DFT results

| formula | system | functional | remark | mean static electronic polarizability ⟨α⟩ [Å3] |
|---|---|---|---|---|
| gaseous Ir(O2CH) | name: (formato)iridium | ωB97M-V without VV10//ωB97X-D3(BJ) | not checked against measurements; a ground state's spin is unsure | 8.35 |
| gaseous Co2(CO)8 | name: dicobalt octacarbonyl | ωB97M-V without VV10//ωB97X-D3(BJ) | not checked against measurements | 26.2 |
| gaseous ReO2F | name: fluorodioxorhenium | ωB97M-V without VV10//ωB97X-D3(BJ) | not checked against measurements | 6.41 |
| gaseous SiMe(OH)3 | name: trihydroxy(methyl)silane | ωB97M-V without VV10//ωB97X-D3(BJ) | not checked against measurements | 7.27 |
| gaseous SbHCl | name: chlorohydridoantimony | ωB97M-V without VV10//ωB97X-D3(BJ) | not checked against measurements | 8.55 |
| gaseous SeH(SMe) | name: hydrido(methanethiolato)selenium | ωB97M-V without VV10//ωB97X-D3(BJ) | not checked against measurements | 9.63 |
| gaseous La(SH)3 | name: tris(sulfanyl)lanthanum | ωB97M-V without VV10//ωB97X-D3(BJ) | not checked against measurements | 17.8 |
| gaseous Fe(CO)3(CNMe) | name: tricarbonyl(methyl isocyanide)iron | ωB97M-V without VV10//ωB97X-D3(BJ) | not checked against measurements; a ground state's spin is unsure | 18.0 |
| gaseous TaMeCl3 | name: trichloro(methyl)tantalum | ωB97M-V without VV10//ωB97X-D3(BJ) | not checked against measurements | 14.7 |
| gaseous Ti(OiPr)2 | name: diisopropoxotitanium | ωB97M-V without VV10//ωB97X-D3(BJ) | not checked against measurements | 20.4 |
| gaseous IrMeF2 | name: difluoro(methyl)iridium | ωB97M-V without VV10//ωB97X-D3(BJ) | not checked against measurements | 7.69 |
| gaseous Re(NH2) | name: amidorhenium | ωB97M-V without VV10//ωB97X-D3(BJ) | not checked against measurements | 10.7 |
| gaseous IrH(PF3)4 | name: hydridotetrakis(trifluorophosphine)iridium | ωB97M-V without VV10//ωB97X-D3(BJ) | not checked against measurements | 19.4 |
| gaseous SeHF | name: fluorohydridoselenium | ωB97M-V without VV10//ωB97X-D3(BJ) | not checked against measurements | 4.44 |
| gaseous AlH(iPr) | name: hydrido(isopropyl)aluminium | ωB97M-V without VV10//ωB97X-D3(BJ) | not checked against measurements | 12.1 |
| gaseous InHMe2 | name: hydridodimethylindium | ωB97M-V without VV10//ωB97X-D3(BJ) | not checked against measurements | 9.74 |
| gaseous Ir(Me-amd)(CO)2 | name: dicarbonyl(N,N'-dimethylacetamidinato)iridium | ωB97M-V without VV10//ωB97X-D3(BJ) | not checked against measurements | 19.9 |
| gaseous PtBr(CO) | name: bromo(carbonyl)platinum | ωB97M-V without VV10//ωB97X-D3(BJ) | not checked against measurements | 11.0 |
| gaseous PdBr2 | name: palladium dibromide | ωB97M-V without VV10//ωB97X-D3(BJ) | not checked against measurements | 11.8 |
| gaseous Rh(Me-amd)(C2H4)2 | name: (N,N'-dimethylacetamidinato)bis(ethylene)rhodium | ωB97M-V without VV10//ωB97X-D3(BJ) | not checked against measurements | 22.5 |
| gaseous GeH(OMe)2 | name: hydridodimethoxogermanium | ωB97M-V without VV10//ωB97X-D3(BJ) | not checked against measurements | 10.3 |
| gaseous Zr(GeH3)Cl3 | name: trichloro(germyl)zirconium | ωB97M-V without VV10//ωB97X-D3(BJ) | not checked against measurements | 18.2 |
| gaseous MoCp2(NH2) | name: amidobis(cyclopentadienyl)molybdenum | ωB97M-V without VV10//ωB97X-D3(BJ) | not checked against measurements | 22.2 |
| gaseous SbEt | name: ethylantimony | ωB97M-V without VV10//ωB97X-D3(BJ) | not checked against measurements | 10.7 |
| gaseous [AlH3]2 | name: aluminium trihydride dimer | ωB97M-V without VV10//ωB97X-D3(BJ) | not checked against measurements | 9.15 |
| gaseous SnH3I | name: trihydridoiodotin | ωB97M-V without VV10//ωB97X-D3(BJ) | not checked against measurements | 11.4 |
| gaseous ZrCl2I | name: dichloroiodozirconium | ωB97M-V without VV10//ωB97X-D3(BJ) | not checked against measurements | 15.8 |
| gaseous acnac | name: the neutral radical of the 4-methylamino-3-penten-2-onato ligand | ωB97M-V without VV10//ωB97X-D3(BJ) | not checked against measurements | 13.9 |
| gaseous Si(SiCl3) | name: (trichlorosilyl)silicon | ωB97M-V without VV10//ωB97X-D3(BJ) | not checked against measurements | 15.5 |
| gaseous CaBr | name: calcium monobromide | ωB97M-V without VV10//ωB97X-D3(BJ) | not checked against measurements | 19.8 |
| gaseous CrH | name: chromium monohydride | ωB97M-V without VV10//ωB97X-D3(BJ) | not checked against measurements | 8.81 |
| gaseous PbI2 | name: lead diiodide | ωB97M-V without VV10//ωB97X-D3(BJ) | not checked against measurements | 17.9 |